{"compound": "tetragonal TiPt2Cu", "space_group": "I4/mmm", "method": "DFT-PBEsol", "formation energy per atom [eV/atom]": -0.78}
{"compound": "orthorhombic Zr4Sn", "space_group": "Imma", "method": "PET-OMat-S (machine-learned potential)", "formation energy per atom [eV/atom]": -0.22}
{"compound": "orthorhombic Ca2Au3Al4Si2", "space_group": "Cmmm", "method": "MS0", "remark": "doubtful: it includes the strain energy of another functional's geometry", "formation energy per atom [eV/atom]": -0.64}
{"compound": "monoclinic PtCdAg3", "space_group": "Cm", "method": "WC", "remark": "doubtful: it includes the strain energy of another functional's geometry", "formation energy per atom [eV/atom]": -0.09}
{"compound": "NiAgIn2", "space_group": "Imm2", "method": "DFT (LDA)", "remark": "doubtful: it includes the strain energy of another functional's geometry", "formation energy per atom [eV/atom]": -0.06}
{"compound": "orthorhombic Sr2GeO4 (strontium orthogermanate)", "space_group": "Fddd", "method": "r2SCAN+D3(BJ)-ATM", "formation energy per atom [eV/atom]": -2.77}
{"compound": "tetragonal ZrTiPd", "space_group": "P4/mmm", "method": "hybrid DFT (HSE06)", "remark": "doubtful: it includes the strain energy of another functional's geometry", "formation energy per atom [eV/atom]": -0.51}
{"compound": "rhombohedral WTi2VC4", "space_group": "R3m", "method": "PET-OMAD-S (machine-learned potential)", "formation energy per atom [eV/atom]": -0.61}
{"compound": "Ru2PtAl3", "space_group": "Cmmm", "method": "r2SCAN+D3(BJ)", "formation energy per atom [eV/atom]": -0.97}
{"compound": "tetragonal Ca2YZn3", "space_group": "P4/mmm", "method": "hybrid DFT (HSE06)", "remark": "doubtful: it includes the strain energy of another functional's geometry", "formation energy per atom [eV/atom]": -0.25}
{"compound": "rhombohedral Ir4Sb4TeS3", "space_group": "R3", "method": "hybrid DFT (HSE06)", "formation energy per atom [eV/atom]": -0.62}
{"compound": "tetragonal SrMnIrP2", "space_group": "I-4m2", "method": "DFT (r2SCAN)", "remark": "doubtful: it includes the strain energy of another functional's geometry", "formation energy per atom [eV/atom]": -0.84}
{"compound": "monoclinic Pb5SnTe6", "space_group": "C2/m", "method": "DFT (r2SCAN)", "formation energy per atom [eV/atom]": -0.47}
{"compound": "MnAsSe", "space_group": "P21/c", "method": "PET-OMat-S (machine-learned potential)", "formation energy per atom [eV/atom]": -0.31}
{"compound": "cubic KHgTlTe", "space_group": "F-43m", "method": "LAK", "remark": "doubtful: it includes the strain energy of another functional's geometry", "formation energy per atom [eV/atom]": -0.57}
{"compound": "tetragonal ZnCdSn2Sb4", "space_group": "I-4", "method": "DFT (r2SCAN)", "formation energy per atom [eV/atom]": -0.09}